Computed values

[rev-vdW-DF2] Hf on N's site in free-standing monolayer h-BN (remark: the same atoms are lower as another defect; such values missed their lab check): transition level above valence band (+1/0) = 0.56 eV, transition level relative to the vacuum level (+1/0) = -5.42 eV, transition level above valence band (0/-1) = 3.06 eV, transition level relative to the vacuum level (0/-1) = -2.91 eV
[PBE0-D3(BJ) on r2SCAN+rVV10 geometries] amorphous SiBCN with 8% H (modelled as Si28B24N54C8H10), reaction Si-N + CH3OH → Si-OCH3 + H-N of one molecule with one Si-N bond, lowest found in a search over such bonds (remark: the same calculation in r2SCAN+rVV10 missed its lab check on reaction energies; the glass is a bond-switching model; this glass's gap and easiest reactions may be those of defects): reaction energy (from the free gas and the empty glass, negative if favourable) = -2.27 eV
[rev-vdW-DF2] one substitutional tin atom on the molybdenum sublattice 2.3 Å beneath the Mo/Si-terminated (110) facet of tetragonal-phase MoSi₂ (remark: this method missed its lab check on pure metals): substitution energy (Sn taken from solid α-Sn, Mo returned to solid Mo) = 4.38 eV, segregation energy (from the like site 4.6 Å deep, negative if this site is favored) = -1.06 eV
[TASK] H interstitial near the HfO₂/GaAs(110) interface, 1.9 Å into the GaAs from interface 2, the lower (110) face of GaAs against HfO2, bonded to 1 As + 1 Ga at charge +1, bonded to 1 Ga at charge -1 (remark: one site in one model; a metastable level in HSE06; its depth differs with its charge; the same calculation in HSE06 missed its lab check): transition level above valence band of GaAs (+1/0) = 1.04 eV
[r²SCAN] amorphous ternary oxide containing indium and gallium in a mole ratio of 2 to 1, In atom (bonded to 7 O; 2.75 Å from the defect) at interstitial H (charge -1; as a hydroxyl; nearest metals Ga at 2.3 Å, In at 2.4 Å, In at 2.5 Å, In at 2.7 Å and In at 2.8 Å) (remark: not checked against measurements; a learned potential made the glass; it may ionize in a larger cell; metals trap two of the electrons, and in HSE06 such forms are almost never as stable as charge +1; without the cell's charged background, about 0.2 eV higher per unit of positive charge; with the core hole its sign may differ): initial-state In 1s binding-energy shift (relative to its element's mean in the defect-free film) = 0.55 eV, initial-state In 1s binding-energy shift (relative to the same atom without the defect) = 0.33 eV
[binary-encounter-Bethe (BEB) theory on G0W0 levels//ωB97X-D3(BJ)] gaseous AlHPh, name: hydrido(phenyl)aluminium (remark: not checked against measurements): electron energy at the peak of the ionization cross section = 65 eV
[r²SCAN] a-InGaZnO (In:Ga:Zn = 3:1:2), O atom (bonded to 1 In, 1 Ga and 1 Zn; to 2 In, 1 Ga and 1 Zn without the defect; 3.43 Å from the defect) at an O vacancy with one H 4.4 Å away (charge -1; as H on metal; the missing O was bonded to 3 In; the metals nearest to the vacant site are In at 1.5 Å, In at 2.2 Å, Ga at 2.5 Å, In at 2.7 Å and In at 3.5 Å) (remark: such values missed their lab check; a learned potential made the glass; it may ionize in a larger cell; metals trap two of the electrons, and in HSE06 such forms are almost never as stable as charge +1; includes a lasting rearrangement of the glass): quadrupole coupling C_Q of ¹⁷O = 5.35 MHz, field-gradient asymmetry η = 0.71
[r²SCAN] amorphous ternary oxide containing indium and zinc in a mole ratio of 1 to 5, Zn atom (bonded to 4 O at 1.91 to 2.08 Å), defect-free, quenched sample 3 (remark: such values missed their lab check; a learned potential made the glass; the sign means little, as η is near 1): quadrupole coupling C_Q of ⁶⁷Zn = 14.7 MHz, field-gradient asymmetry η = 0.90